compound & system & method & remark & E$_{seg}$ of Dy from mid-film, negative = favorable [eV per Dy] \\
\hline
free-standing (100) slab of polar orthorhombic (Pca21) ZrO$_2$ with 6 cation layers & polar axis [001], bare (1×2) slab, 2 Dy on Zr sites and 1 oxygen vacancy per 51 Å², dopants in the 2nd cation layer & r2SCAN+rVV10 & this method missed its lab check; the doped film is only metastable; the doped film is only metastable with the dopants in the middle; includes a rearrangement of a face with the dopants in the middle & -0.133 \\
free-standing (101)-oriented anatase TiO$_2$ film (I41/amd, 6 cation layers thick) & 2×1 cell, bare, 2 Dy and 1 V_O per 39 Å² cell with Dy substituted for Ti, dopants in the outermost cation layer & PBEsol on r2SCAN+rVV10 geometries & the same calculation in r2SCAN+rVV10 missed its lab check & -0.257 \\